DFT results

- Ag2CdGeSe2Te2 in C2, no. 5, uniaxial [010] strain of -0.5%: r2SCAN lowest optical phonon at the zone centre (negative if imaginary) 27.97 cm⁻¹
- Ta2NbSi6 in C222, no. 21: MS-B86bl formation energy -0.47 eV/atom